DFT results

[r²SCAN] copper mercury tin sulfide Cu2HgSnS4 (I-42m), (001) in-plane biaxial strain of -3%, no out-of-plane cell relaxation: energy relative to the unstrained structure = 20.66 meV atom⁻¹, average in-plane normal stress (+ tensile, − compressive) = -5.322 GPa
[r²SCAN] TiNb4 (C2/m), +1.6% uniaxial strain along [100]: d_max from Ti to its first coordination shell = 3.299 angstrom, average transverse strain = -0.540 %
[GGA-PBEsol] lead copper oxide PbCu2O3 (Cmmm): mean density of states in a window of roughly ±0.2 eV centred on EF = 0.324 states/eV per atom, arithmetic mean of the Voigt and Reuss shear moduli = 38.70 GPa, VRH Young's modulus = 103.6 GPa, Poisson's ratio (Voigt–Reuss–Hill average) = 0.339, polycrystalline longitudinal sound velocity = 4.499 km/s, shear sound speed (polycrystalline) = 2.221 km/s
[MACE-MPA-0 (machine-learned potential)] intermetallic MoCoPd2 (P4/mmm): arithmetic mean of the Voigt and Reuss shear moduli = 105.1 GPa, VRH Young's modulus = 270.4 GPa, single-crystal elastic constant C11 = 322.6 GPa, single-crystal elastic constant C12 = 165.1 GPa, single-crystal elastic constant C13 = 149.1 GPa, single-crystal elastic constant C33 = 326.0 GPa
[HSE06] lutetium aluminum hydride LuAlH6 (R-3m), at 6 gigapascals: calculated bandgap energy = 3.16 eV
[PET-OMat-S (machine-learned potential)] intermetallic IrCoNi2Al4 (I4mm): formation energy = -0.69 eV/atom
[GGA-PBEsol] intermetallic NbRuCo4 (F-43m), (111)-plane biaxial strain: -0.75%: magnetic moment per atom = 0.94 μB per atom
[HSE06] Zn3STe2 (P3m1): calculated smallest direct gap = 1.218 eV, hole eff. mass (directional harmonic avg.) = 0.324 m₀
[SevenNet-l3i5 (machine-learned potential)] Zn3GeS4 (Pmm2): mean atomic volume = 22.1 Å^3/atom
[MACE-MPA-0 (machine-learned potential)] Ca2Sc3O6 (C2/m): bulk modulus B = 95 GPa
[PET-OMAD-S (machine-learned potential)] chalcopyrite AgGaSe2 (I-42d), +2.25% shear strain between [110] and [001]: energy relative to the unstrained structure = 0.832 meV atom⁻¹, shear stress τ = 0.471 GPa
[HSE06] LiLa2O3H (Immm): mean atomic volume = 12.3 Å^3/atom